Simulation summary

crystal  space group  theory  remark  result
Ca2Pt3GaSi4  P-4m2  DFT (r2SCAN)  -  volume per atom 17.5 Å3/atom
Y6SbP2Se3  C2/m  DFT (r2SCAN)  -  electronic density of states at the Fermi level N(E_F) 0.31 per eV per atom
trigonal CaSnIrO6  P-31c, #163  DFT (r2SCAN)  -  splitting between the top valence band and the next same-spin band 0.00 eV
Rh5Cu2SiB2  P4/mbm  DFT (r2SCAN)  -  reflectivity at 450 nm 48 %; reflectivity at 550 nm 49 %; reflectivity at 633 nm 50 %; reflectivity at 650 nm 50 %
monoclinic Ba3AgO  C2/m, #12  r2SCAN+rVV10  metallic, and in good metals electrons carry most of the heat  K/G 3.73; v_l 2.28 km/s; sound velocity v_T (shear mode) 1.02 km/s; Debye sound velocity v_D 1.15 km/s; Debye temperature 102 K; κ_L,min 0.21 W/(m K)
monoclinic CaLaMnFeO6  Pc, #7  r2SCAN+U  -  absolute value of eQV_zz/h at the lanthanum nucleus 47.5 MHz; highest-frequency La NQR line 9.89 MHz; zz component of the Mn electric-field-gradient tensor in its principal axis system -0.157 ×10²¹ V/m²; η of the EFG at Mn 0.81; absolute value of eQV_zz/h at the manganese nucleus 1.25 MHz; highest-frequency Mn NQR line 0.342 MHz
rhombohedral MgCu  R-3m, #166  DFT (r2SCAN)  -  CIE L* 88; a* 3; b* value 7; colour coordinate C* (CIELAB) 7
HfZrO4  Cmmm  DFT (r2SCAN)  -  ΔE(VB1–VB2) 0.45 eV
trigonal La2LuSe3  P-3m1, #164  r2SCAN+rVV10  -  ⟨q_Bader⟩(La) 1.46 e; ⟨q_Bader⟩(Lu) 1.74 e; ⟨q_Bader⟩(Se) -1.56 e
tetragonal WCo3  I4/mmm, #139  DFT (r2SCAN)  -  formation enthalpy 0.14 eV/atom
triclinic Pd7Ag4Au  P-1, #2  DFT (r2SCAN)  -  ρλ along the worst axis 18.7 ×10⁻¹⁶ Ω m²
monoclinic BaCuCrS3  P21/m, #11  DFT (r2SCAN)  -  5p orbital population per Ba atom (occupied states) 6.0; centroid of the occupied Ba 5p PDOS (E_VBM = 0) -13.49 eV; 3d orbital population per Cu atom (occupied states) 9.7; centroid of the occupied Cu 3d PDOS (E_VBM = 0) -2.33 eV; 3d orbital population per Cr atom (occupied states) 4.7; centroid of the occupied Cr 3d PDOS (E_VBM = 0) -2.95 eV
La2Fe  Pnma  DFT (r2SCAN)  -  average Bader volume of La 27.5 Å³; average Bader volume of Fe 29.5 Å³
CdSnO3  Pnma  DFT (r2SCAN)  -  volume per atom 12.1 Å3/atom
tetragonal Zr2NbRu  P4/mmm, #123  DFT (r2SCAN)  -  electronic density of states at the Fermi level N(E_F) 0.90 per eV per atom
orthorhombic Ca5MgIn6  Immm, #71  DFT (r2SCAN)  -  elastic modulus c44 36.6 GPa; elastic modulus c55 6.2 GPa; elastic modulus c66 32.2 GPa
monoclinic C12H14BrNO2  P21, #4  r2SCAN+rVV10  -  formation enthalpy -0.13 eV/atom
cubic MgHfNiIr  F-43m, #216  DFT (r2SCAN)  -  total DOS at the Fermi energy calculated with SOC 0.53 per eV per atom; cohesive energy including spin-orbit coupling 5.30 eV/atom
orthorhombic BaSr3O4  Cmmm, #65  DFT (r2SCAN)  -  m_e* along b 0.48 m₀; electron m* (∥ c) 0.60 m₀; a-axis electron effective mass 0.62 m₀
Fr2SeCl4  I4/mmm  r2SCAN+rVV10  -  electron density-of-states effective mass 4.8 m₀; effective conduction band density of states (300 K) 2.6e+20 cm⁻³; energy separation between the two lowest conduction bands 0.47 eV; m_h* 40 m₀; hole DOS effective mass 23 m₀; valence band effective density of states N_v at 300 K 2.7e+21 cm⁻³
monoclinic Tl3BiTe  P21/m, #11  r2SCAN+rVV10  -  6s orbital population per Tl atom (occupied states) 1.7; occupied Tl 6s band center relative to the Fermi level -5.93 eV; 6p orbital population per Tl atom (occupied states) 1.3; 6s orbital population per Bi atom (occupied states) 1.8; occupied Bi 6s band center relative to the Fermi level -11.05 eV; 6p orbital population per Bi atom (occupied states) 3.1
rhombohedral Pd12Cu6Ge  R-3, #148  DFT (r2SCAN)  -  zz component of the Cu electric-field-gradient tensor in its principal axis system -0.67 ×10²¹ V/m²; η of the EFG at Cu 0.88; absolute value of eQV_zz/h at the copper nucleus 3.56 MHz; highest-frequency Cu NQR line 2.00 MHz; zz component of the Ge electric-field-gradient tensor in its principal axis system 0.85 ×10²¹ V/m²; η of the EFG at Ge 0.00
trigonal LaGaIrO6  P-31c, #163  DFT (r2SCAN)  -  m_h (∥ ab) 2.8 m₀; m*_h,∥c 2.9 m₀
orthorhombic TiAgAu4  Pmmm, #47  DFT (r2SCAN)  -  formation enthalpy -0.23 eV/atom